Calculated properties

- AlN (P63mc, #186), ordered B-for-Al substitution (1 per 4 Al sites), wurtzite structure, neutral Al3BN4 cell of symmetry Cm, B fills whole (0001) planes, in tension along [0001], other stresses relaxed: r²SCAN (remark: the cell distorts with no load, and only one orientation of that was followed; B has broken a bond, so the cell is no longer wurtzite) shortest interatomic distance d(Al–N) at the highest stress for pairs that were neighbours before straining 1.86 Å, largest separation of initially neighbouring aluminum and nitrogen atoms at the highest stress reached 2.25 Å, shortest interatomic distance d(B–N) at the highest stress for pairs that were neighbours before straining 1.57 Å, largest separation of initially neighbouring boron and nitrogen atoms at the highest stress reached 1.70 Å
- In-Ga-Zn oxide (amorphous, 2:3:1 metal atomic ratio), O atom (bonded to 3 Ga; 3.74 Å from the defect) at an O vacancy with one H 2.0 Å away (charge -1; as H on metal; the missing O was bonded to 1 In and 2 Ga; the metals nearest to the vacant site are In at 1.5 Å, Ga at 2.0 Å, Ga at 2.6 Å, Zn at 3.3 Å and Ga at 3.4 Å): r²SCAN (remark: such values missed their lab check; a learned potential made the glass; it may ionize in a larger cell; metals trap two of the electrons, and in HSE06 such forms are almost never as stable as charge +1) ¹⁷O C_Q 4.82 MHz, η (EFG) 0.37
- amorphous oxide of In and Zn in the atomic ratio 5:1, Zn atom (bonded to 5 O; 3.54 Å from the defect) at interstitial H (charge -1; as H on metal; nearest metals In at 1.9 Å, In at 1.9 Å, In at 3.2 Å, In at 3.2 Å and In at 3.5 Å): r²SCAN (remark: not checked against measurements; a learned potential made the glass; usually not the lowest form at this charge; includes a lasting rearrangement of the glass; without the cell's charged background, about 0.2 eV higher per unit of positive charge; with the core hole its sign may differ) initial-state ΔBE(Zn 1s) vs. the Zn mean in the defect-free film -0.56 eV, initial-state Zn 1s core-level binding energy shift relative to the same atom in the defect-free structure 0.02 eV
- gaseous Ru(allyl)I(CO), name: (allyl)(carbonyl)iodoruthenium: G0W0@ωB97X-D3(BJ)//ωB97X-D3(BJ) (remark: not checked against measurements) binding energy of occupied level 13, counted from the highest, with levels of like energy grouped 15.9 eV, binding energy of occupied level 14, counted from the highest, with levels of like energy grouped 17.4 eV, binding energy of occupied level 15, counted from the highest, with levels of like energy grouped 18.8 eV, binding energy of occupied level 16, counted from the highest, with levels of like energy grouped 19.7 eV, binding energy of occupied level 17, counted from the highest, with levels of like energy grouped 20.1 eV, binding energy of occupied level 18, counted from the highest, with levels of like energy grouped 22.7 eV
- WSi2 (I4/mmm, #139), N_i, lowest-energy site, N coordinated by 2 Si and 2 W: r²SCAN N vibrational energy ħω (lowest of three modes, frozen host lattice) 66 meV, ħω_2 of N in the frozen host (ω1 ≤ ω2 ≤ ω3) 85 meV, highest N vibrational frequency ħω in the rigid-lattice approximation 94 meV
- β-Si3N4, Si-site vanadium, charge -2, spin 3/2, about Cs symmetry, nucleus: Si with 4 N at 1.64 to 1.75 Å, 3.14 Å from the atom with the most spin: HSE spin density integrated over the atom's Voronoi cell 0.018 electrons, s contribution to the site's PAW-sphere spin magnetisation 0.002 electrons, integrated p spin density inside the atomic PAW sphere 0.006 electrons, d-projected spin magnetization within the atom's PAW sphere 0.004 electrons
- CH2NCH adsorbed on Pt(111): r2SCAN+rVV10//rev-vdW-DF2 (remark: the same calculation in rev-vdW-DF2 missed its lab check) formation energy relative to CH4(g), NH3(g) and H2(g) 2.53 eV
- anatase (TiO2), Cu_i diffusion, path: the lowest for long-range travel, charge +1: GGA-PBEsol (remark: not checked against measurements) barrier height for migration 0.54 eV, activation volume for migration (positive when the barrier increases with pressure) 1.4 Å3, ∂Em/∂ε_biax in the (001) plane, tensile strain positive -22 meV/%, minimum strain derivative of the migration barrier over orientations, uniaxial stress along [100] (tensile strain positive) -67 meV/%, maximum strain derivative of the migration barrier over orientations, uniaxial stress along [100] (tensile strain positive) 49 meV/%
- the gas-phase reaction Sc(Me-amd)3 + H2O → Sc(OH)(Me-amd)2 + HMe-amd, Me-amd: N,N'-dimethylacetamidinato: ωB97M-V//PBE0-D3(BJ) (remark: not checked against measurements) ΔrG (298 K, 1 bar) -3 kJ mol⁻¹, ΔrG (500 K, 1 bar) -18 kJ mol⁻¹, ΔrG (700 K, 1 bar) -33 kJ mol⁻¹
- aqueous scission of the Si-Si bond in SiHF-Si by water, assisted by NH3, on the edge of a 10-atom silicon cage terminated with H, a cluster model of Si (100), with 3 extra explicit water molecules and 1 M etchant, via an associative route: ωB97M-V/C-PCM//B3LYP-D4 (remark: this method missed its lab check; no saddle was found, so a constrained structure stands in for it) G(TS2) − G(separated reactants) for the Si–Si bond-breaking step at 25 °C 30.1 kJ mol⁻¹
- amorphous oxide of In and Ga in the atomic ratio 1:2, O atom (neighbours Ga at 1.82 Å (which has 4 O), Ga at 1.85 Å (4 O), In at 2.16 Å (6 O); 3.89 Å from the defect) at an O vacancy (charge +2; the missing O was bonded to 1 In and 2 Ga; nearest metals Ga at 2.1 Å, Ga at 2.2 Å, In at 2.9 Å, In at 3.3 Å and Ga at 3.4 Å): r2SCAN with half a core hole (remark: such values missed their lab check; a learned potential made the glass) O K-edge NEXAFS onset shift referenced to the same atom without the defect 0.46 eV, centre-of-gravity shift of the O K-edge absorption spectrum with respect to the same atom in the defect-free cell -0.36 eV
- the reaction Mo(PhEt)2* → Mo(PhEt)* + PhEt* on Mo(321) precovered with 0.6 PhEt per nm², 1.67 nm² cell, PhEt: ethylbenzene: harmonic transition-state theory on RPBE//rev-vdW-DF2 (remark: an adsorbate's ring lies on the surface, and has nearly left its metal; may be too fast, as any rise to the separated fragments isn't counted) log10 of the forward rate constant in s⁻¹ at 200 °C 7.6, log10 of the forward rate constant in s⁻¹ at 300 °C 8.6, log10 of the forward rate constant in s⁻¹ at 400 °C 9.3
- o-Hf0.5Zr0.5O2(100) on a-SiO2, O atom (bonded to 1 Hf at 1.92 Å and 1 Zr at 1.97 Å with an angle of 118°; 2.6 Å from the defect's centre; 0.4 Å into the orthorhombic Hf0.5Zr0.5O2 from the interface) at an O vacancy (charge -2; 3.0 Å into the orthorhombic Hf0.5Zr0.5O2 from the interface) in a stack: PBEsol ΔSCF on HSE06 geometries (remark: atoms' shifts narrowly missed their lab check; one small model of the interface; the alloy is an ordered stand-in) O 1s CLS referenced to the mean line inside the orthorhombic Hf0.5Zr0.5O2 without the defect -1.26 eV, initial-state (ground-state) contribution to the O 1s CLS vs. the mean line in pristine orthorhombic Hf0.5Zr0.5O2 -1.12 eV, final-state contribution to the O 1s core-level shift relative to the average line inside defect-free orthorhombic Hf0.5Zr0.5O2 -0.14 eV
- adsorbate-free GaAs(110) at an in-plane lattice strain of +3.0%, neutral Sb atom on As's site, in-plane supercell area 1.44 nm²: RPBE//r2SCAN+rVV10 (remark: r2SCAN+rVV10 missed its lab check) ΔE_seg from layer 6 to the surface layer, negative when the atom prefers the surface layer -0.32 eV, segregation energy from the sixth atomic layer to the second atomic layer, negative if favourable -0.05 eV, ΔE_seg(L6→L3), negative for favourable segregation -0.07 eV, segregation energy from layer 6 to layer 4, negative if favorable -0.01 eV
- monoclinic ZrO2 (P21/c, #14), Ni_Zr, net magnetization 2 μB (q = +2), 1 μB (q = +1), metastable geometry for q = +2: HISS (remark: the same atoms are lower as another defect; the host itself traps this carrier about as well; this method missed its lab check) (2+/+) charge transition level above the VBM 0.78 eV, (2+/+) charge transition level below the CBM 5.36 eV
- As2Se3 (C2/m, #12), Be_As, Wyckoff position 4i, 6-fold coordinated by Se at 2.68 Å on average, Δμi = 0 for all elements (elemental references): HSE (remark: not checked against measurements) E_form (EF at midgap) -1.13 eV, favoured charge state with the Fermi energy at the middle of the band gap -1 e, formation energy at the VBM for charge state +1 -1.04 eV, formation energy at the VBM for charge state -1 -0.62 eV
- one adsorbed Al atom at a B-type step (triangular microfacet) of Al(111) with an alternating Al–Co step edge: transition-state theory on r2SCAN+rVV10 with PBEsol's prefactor (remark: this method missed its lab check on barriers; the adatom is metastable, as it's lower once it enters or rearranges the surface; the slab's magnetism may be an artefact; the clean slab's structure differs between functionals; the added element's arrangement is assumed; the prefactor is assumed, and may be tenfold off; only a scale, as the barrier is under 3 kT) per-path rate constant for adatom hopping on the terrace at 400 °C 3.3e+11 s⁻¹
- the reaction Rh(CH2CHCHCH2)(Cp)* + O* → Rh(CH2CHCHCH2)* + cyclo[CH(O)CHCHCHCH]* on Rh(211) precovered with 7.9 O per nm², 1.78 nm² cell: harmonic transition-state theory on r2SCAN+rVV10//rev-vdW-DF2 (remark: the same calculation in rev-vdW-DF2 missed its lab check on clean surfaces' barriers; the layer rearranges into a higher form than its reference, and a lower one may exist; the surface itself rearranges; only an estimate, as no saddle converged; the slab's lower magnetic state isn't used; may be too fast, as any rise to the separated fragments isn't counted) log10(kf/s⁻¹) at 200 °C, per site at unit coverages -30.4, log10(kf/s⁻¹) at 300 °C, per site at unit coverages -22.9, log10(kf/s⁻¹) at 400 °C, per site at unit coverages -17.6
- Nb (Im-3m), interstitial F, most stable site, F next to 6 Nb: r²SCAN Bader charge on F -0.87 e, fluorine atomic volume V from Bader partitioning 8.4 Å3
- an O vacancy with added N near the interface of amorphous HfO2 on amorphous SiO2, 5.5 Å into the amorphous HfO2 from interface 1: TASK (remark: one site in one model; a metastable level in HSE06; the defect moves or rebonds away from this site; includes a wider rearrangement of the stack; an unsure charge correction; the same calculation in HSE06 missed its lab check) E(+4/+3) − EV, with EV of amorphous HfO2 2.12 eV, E(+3/+2) − EV, with EV of amorphous HfO2 1.04 eV
- elementary step AlH2(CH2CHCH2)* + * → AlH2* + CH2CHCH2* on Al-terminated NiAl(100): optB88-vdW//rev-vdW-DF2 (remark: the same calculation in rev-vdW-DF2 missed its lab check; the saddle has no imaginary mode on a rigid slab; the barrier may be too low, as DFT didn't follow the whole path) reaction barrier measured from the adsorbed reactant 0.22 eV, transition-state energy referenced to the vapour-phase reactant -3.06 eV
- the gas-phase protolysis ZrF4 + HN(CH3)2 → Zr(N(CH3)2)F3 + HF: transition-state theory with Eckart tunneling on PW6B95-D3(BJ)//ωB97X-D3(BJ) (remark: the same calculation in ωB97M-V missed its lab check on rates) log₁₀ of the second-order rate constant (cm³ molecule⁻¹ s⁻¹) in the infinite-pressure limit at 100 °C -24.1, log₁₀ of the second-order rate constant (cm³ molecule⁻¹ s⁻¹) in the infinite-pressure limit at 200 °C -21.7, log₁₀ of the second-order rate constant (cm³ molecule⁻¹ s⁻¹) in the infinite-pressure limit at 300 °C -20.1, log₁₀ of the second-order rate constant (cm³ molecule⁻¹ s⁻¹) in the infinite-pressure limit at 400 °C -19.0
- Si(100)-(2×1)-H phase with all dimers doubly occupied as H–Si–Si–H, band of the Si-H stretch of SiH bonded to three Si (3 modes per cell) at the reacting site after the step Si-H* + Hf(OMe)4 → Si-Hf(OMe)3* + MeOH, 1.2 nm² per periodic cell: rev-vdW-DF2 (remark: not checked against measurements; the product may have lower forms) surface-normal component of the infrared intensity per cell 51 km/mol
- VN (P-6m2, #187), neutral Va_N, chemical potentials bounded by the elemental phases or spontaneous vacancy formation, competing compounds not considered: r²SCAN (remark: not checked against measurements; may not be converged with the cell's size) formation energy in the N-rich limit 3.86 eV